Simulation summary

SrZn2AlSi [Imm2], on the lattice of CaZn2AlSi
functional: HSE06
density of electronic states g(E) within roughly 0.2 eV on either side of the Fermi level: 0.170 states/eV per atom

AlHfBi [#129]
functional: HSE06
density of electronic states g(E) within roughly 0.2 eV on either side of the Fermi level: 0.252 states/eV per atom

Pd2Ni3In3 [#189]
functional: SCAN
remark: doubtful: it includes the strain energy of another functional's geometry
enthalpy of formation: -0.14 eV/atom

Ca3Mg3Ge2O2 [#42]
functional: MACE-MPA-0 (machine-learned potential)
average volume per atom: 18.8 Å³/atom

ZnSiN2 [#122]
functional: SOGGA
C13: 172.1 GPa
C33: 303.3 GPa
C44: 169.7 GPa
VRH Poisson's ratio: 0.267
isotropic aggregate V_P: 8.665 km s⁻¹
v_t (polycrystal): 4.888 km s⁻¹

Cu4ZrS4 [#121], +1.6% biaxial strain in the (110) plane, other dimensions held
functional: PBEsol
static ε_r: 10.4

Hg4ZnS2Se3 [#44]
functional: Stillinger-Weber (force field)
remark: without LO-TO splitting
ω_max(Γ): 408 1/cm

CdMn2SnO6 [#146], on the lattice of ZnMn2SnO6
functional: r2SCAN
net magnetization: 0.80 μ_B/atom

HfSe [#129]
functional: r2SCAN+D3(BJ)
density of electronic states g(E) within roughly 0.4 eV on either side of the Fermi level: 0.434 states/eV per atom
Γ-point frequency of the computational cell's topmost phonon branch: 227.8 1/cm

CuPt-ordered Ga2PAs [#160]
functional: r2SCAN
average volume per atom: 21.5 Å³/atom

HfZrS2Te2 [#8], +2% biaxial strain in the (100) plane
functional: LDA
density of electronic states g(E) within roughly 0.2 eV on either side of the Fermi level: 0.100 states/eV per atom

Cd2ZnSeTe2 [#156]
functional: PET-OMAD-S (machine-learned potential)
lowest ω_opt(Γ) (< 0 if imaginary): 26.92 1/cm
κ_l,avg (300 K): 4.259 W/m·K
in-plane (⊥ c) lattice thermal conductivity at 300 K: 4.566 W/m·K
κ_ph ∥ c at 300 K: 3.645 W/m·K
mean phonon thermal conductivity κ_ph at 300 K, excluding phonon-isotope scattering: 4.316 W/m·K

V2NbMoC3 [#160]
functional: SevenNet-l3i5 (machine-learned potential)
remark: without LO-TO splitting
ω_max(Γ): 626 1/cm

Ca2SSe [#166], +0.75% uniaxial strain along [0001]
functional: LDA
theoretical E_g (direct): 2.746 eV

MgAu2SiSe4 [#121]
functional: BEEF-vdW
average volume per atom: 26.1 Å³/atom

fluorite-type Al2Cu
functional: EAM (force field)
ΔE relative to I4/mcm: 233.2 meV/atom